Simulation summary

r²SCAN gives an O atom (bonded to 2 Ga and 1 Zn; 3.34 Å from the defect) at interstitial H (charge +1; as a hydroxyl; nearest metals In at 2.4 Å, In at 2.6 Å, Ga at 2.9 Å, Ga at 3.0 Å and Zn at 3.2 Å) in low-density amorphous InGaZnO$_{4}$ (5.24 g/cm³) (remark: such values missed their lab check; a learned potential made the glass) a quadrupole coupling C_Q of ¹⁷O of -4.81 MHz and a field-gradient asymmetry η of 0.85.